Computed values

Compound	Space group	System	Theory	Remark	Result
Al(111) (clean surface)	-	C atom (in CO; bonded to O, and to Al of the surface) of the adsorbed product of the step Ru(dmbd)(CO)3 → Ru(dmbd)(CO)2* + CO* (dmbd = 2,3-dimethylbutadiene), adsorbed at a surface density of 0.91 × 10¹⁴ per cm²	r²SCAN ΔSCF on r²SCAN+rVV10 geometries	its lab check passed, but had no case like this; the product may have lower forms	C 1s XPS peak position on a Fermi-referenced binding-energy scale calibrated with one measured line 285.72 eV
dissociation of adsorbed NHN into adsorbed N₂ and H on Ru(0001)	-	-	optB88-vdW//rev-vdW-DF2	not checked against measurements	surface reaction energy ΔE, each adsorbate in its own cell -0.84 eV
SiH₂(OH)-Si(SiH₃)₂GeH₃ + HF reaction in water (Si-Si cleavage, SiGe cluster model)	-	associative attack at 1 molar etchant, with 3 more water molecules included explicitly	ωB97M-V/SMD//B3LYP-D4	this method missed its lab check	ΔE_el(separated reactants → product complex) -139.5 kJ/mol
gas-phase reaction Te(iPr)2 + H2O → Te(iPr)(OH) + C3H8	-	-	ωB97M(2)//PBE0-D3(BJ)	not checked against measurements; the barrier from the reactants' complex may be much higher	enthalpy of activation, ΔH‡, at T = 298 K for a single step, with separated reactants as the zero of enthalpy 249.3 kJ/mol
gas-phase reaction Si(NHiPr)(NMe2)3 → Si(NH2)(NMe2)3 + propene	-	-	r²SCAN-D4//PBE0-D3(BJ)	not checked against measurements	H_TS − H_reactants at 298 K, single step 284.2 kJ/mol
surface step NH₃* + O* → NH₂* + OH* on γ-TiAl(110) terminated by Al	-	-	harmonic transition-state theory on RPBE//rev-vdW-DF2	the surface itself rearranges; a lower minimum lies just before the saddle	lg(k_f/s⁻¹) at 200 °C, site-normalised, unit coverages -1.2; lg(k_f/s⁻¹) at 300 °C, site-normalised, unit coverages 1.1; lg(k_f/s⁻¹) at 400 °C, site-normalised, unit coverages 2.7
reaction CH3C(CH2)CH2* → tmm* + H* on Al-terminated θ-CuAl2(001)	-	tmm: trimethylenemethane	rev-vdW-DF2	-	d(C–H) at the transition state for the bond being cleaved 1.80 Å; absolute value of the transition-state imaginary frequency, frozen slab 382 cm-1; net adsorbate charge at the transition state from Bader analysis -1.67 e; zero-point vibrational energy correction to the forward reaction barrier -0.14 eV
4H-SiC	-	silicon vacancy next to an oxygen atom occupying a carbon lattice site, 4H polytype, charge -1, spin 1/2, on the hexagonal site of C and the quasi-cubic site of Si, about C1 symmetry, nucleus: Si with 4 C at 1.84 to 1.90 Å, 1.84 Å from the atom with the most spin	HSE06	-	spin density integrated over the atom's Voronoi cell 0.015 electrons; integrated s spin density inside the atomic PAW sphere -0.003 electrons; PAW-sphere p spin population of the atom -0.007 electrons; N_d↑ − N_d↓ in the atom's PAW sphere 0.013 electrons
C-substituted Pd(100) (one host atom replaced in the top layer)	-	structural relaxation displaces carbon from the site	RPBE on rescaled rev-vdW-DF2 geometries	the same calculation in rev-vdW-DF2 missed its lab check on pure metals	E_sub (C from CH₄(g) − 2 H₂(g), Pd to Pd(s)) 1.95 eV; energy change on moving the impurity to this site from an equivalent site 3.9 Å below the surface -0.57 eV
alpha-quartz SiO₂	P3₂21, No. 154	tellurium atom occupying an oxygen lattice site, N↑ − N↓ equivalent to 1 μB at q = +3 and 2 μB at q = +2	DD-r²SCAN	it has rearranged away from the named sites; an unsure charge correction; such values missed their lab check	vertical PL energy, conduction band electron captured by the defect at q = +3 5.98 eV; vertical photoionisation energy for hole release from charge state +3 4.60 eV
an isolated pair of neutral Ag and Os atoms	-	lowest electronic state found, classical scattering by the repulsive part of the potential, by centre-of-mass energy	scalar-relativistic MP2	not checked against measurements	momentum-transfer cross section at 100 eV 5.20 Å²
gaseous RuH2(PF3)4	-	name: dihydridotetrakis(trifluorophosphine)ruthenium	ωB97M-V//ωB97X-D3(BJ)	-	cation relaxation energy (E_relaxed − E_neutral geometry) -1.40 eV
reaction Si(OSiH₃)₂F-OSiH₃ + HF + HCl (aq, Si-O cleavage, SiO₂ cluster model)	-	associative mechanism, 3 additional explicit waters, preformed etchant complex at 1 mol/L	r²SCAN-D4/SMD//B3LYP-D4	this method missed its lab check; the change with temperature is unreliable	log10 of the per-bond transition state theory rate in s⁻¹ at 80 °C with 1 M preformed etchant complex 2.0
W(110) (clean surface)	-	In atom (in CH3In; bonded to C, and to 4 W of the surface) of reacted InMe3 (split into CH3In (on W) and 2 × CH3 (on W)), adsorbed at a surface density of 0.88 × 10¹⁴ per cm²	RPBE ΔSCF on r²SCAN+rVV10 geometries	not checked against measurements; other products may be lower	core-level In 3d5/2 binding-energy shift (relative to In bonded to 3 C in gaseous InMe3, after adding the adsorbate-free surface's work function) -2.20 eV
gas-phase reaction CoCp2 + HF → CoCpF + CpH	-	-	PBE0-D3(BJ)	not checked against measurements; a ground state's spin is unsure	reaction enthalpy at 298 K 52.4 kJ/mol; entropy of reaction at 298 K and 1 bar 55 J/(mol K)
interstitial H atom close to the interface of HfO₂/SiO₂ with Si₀.₇₅Ge₀.₂₅(001) pseudomorphically strained to Si	-	1.0 Å into the Si0.75Ge0.25 from interface 1, the upper (001) face of Si0.75Ge0.25 against SiO2, bonded to 2 Si at charge +1, bonded to 1 Si at charge -1, Fermi level at the VBM of Si0.75Ge0.25, against H2 molecules	HSE06	one site in one model; not checked against measurements	ΔH_f (q = +1) 0.76 eV
monoclinic P21/c ZrO₂ with 3.12% cation-site Be doping and 1.56% of O sites vacant for charge compensation	-	0% biaxial strain relative to the polar phase's (111) plane, lowest-energy orientation for this phase, one Zr₃₁BeO₆₃ SQS cell	PBEsol	not checked against measurements; the monoclinic phase is strongly distorted	mean static relative permittivity at constant strain 27.9; out-of-plane static dielectric constant at constant strain, long axis about 55° and twofold axis about 55° off the film normal, the normal lying in its acute angle 25.4; ⟨ε_∞⟩ 5.23; smallest principal component of the clamped static dielectric tensor 19.5; intermediate principal component of the static permittivity tensor (clamped) 25.9; highest principal static k value at fixed strain 38.4
α-AlF₃	-	chlorine atom occupying a fluorine lattice site	HSE06	-	lowest stable charge state q 0.00 e
dissociative electron ionisation of an isolated ScCl₃(OH₂) molecule into ScCl₃⁺, neutral H₂O and 2 outgoing electrons	-	-	ωB97M-V//ωB97X-D3(BJ)	not checked against measurements	E_th (thermochemical, 0 K) 12.16 eV
Mo(C6H6)2 adsorbed on Si-terminated tetragonal MoSi2(112) precovered with 15.7 Si per nm²	-	1.65 nm² cell	r²SCAN+rVV10//rev-vdW-DF2	the same calculation in rev-vdW-DF2 missed its lab check on clean surfaces; the search may have missed a lower arrangement of the layer; the layer is metastable	adsorption energy E_ads (negative = bound) -1.21 eV; weakening of adsorption relative to the clean surface (positive if weaker) -0.07 eV
subsurface interstitial F under the Si-terminated Mo3Si(110) surface	-	1.5 F atoms/nm², most stable site 2.15 to 4.3 Å deep	RPBE on rescaled rev-vdW-DF2 geometries	the same calculation in rev-vdW-DF2 missed its lab check on pure metals	formation energy of absorbed fluorine from HF(g) with ½ H₂(g) as byproduct (negative means exothermic) 4.64 eV; energy relative to the adsorbed state F* 5.61 eV
near-interface V_N in a pseudomorphic Al₀.₂₅Ga₀.₇₅N/GaN(0001) heterostructure	-	6.1-Å depth in Al₀.₂₅Ga₀.₇₅N relative to interface 1, where Al₀.₂₅Ga₀.₇₅N meets the (0001) Ga-face of GaN, 1 bonds to Al and 3 to Ga	HSE06	one site in one model; a metastable level; this method missed its lab check	ε_vert(+2→+1) − E_VBM(GaN) 1.45 eV; reorganization energy in the final charge state, q = +2 → +1 1.00 eV; offset ΔQ of the potential energy minima in the configuration coordinate diagram, +2/+1 3.7 amu^½ Å
gas-phase abstraction Ru(EtCp)(dmpd) + H → Ru(cyclo[C(CHCH3)CHCHCHCH])(dmpd) + H2	-	dmpd: 2,4-dimethylpentadienyl	transition-state theory with Eckart tunneling on r²SCAN-D4//ωB97X-D3(BJ)	not checked against measurements	log₁₀ of the rate coefficient in cm³ molecule⁻¹ s⁻¹ at 100 °C in the high-pressure limit -10.4; log₁₀ of the rate coefficient in cm³ molecule⁻¹ s⁻¹ at 200 °C in the high-pressure limit -10.4; log₁₀ of the rate coefficient in cm³ molecule⁻¹ s⁻¹ at 300 °C in the high-pressure limit -10.5; log₁₀ of the rate coefficient in cm³ molecule⁻¹ s⁻¹ at 400 °C in the high-pressure limit -10.5
Si	-	interstitial hydrogen atom next to a tin substitutional, charge +1, Cs symmetry, local vibrational mode: the 2nd highest of 2, a bend or wag of H across its bonds to Si and Sn	r2SCAN	less sure, as it changed much in a smaller cell	change in harmonic wavenumber when one silicon-28 atom 1.52 Å from the defect's hydrogen is replaced by silicon-30 -2.5 cm-1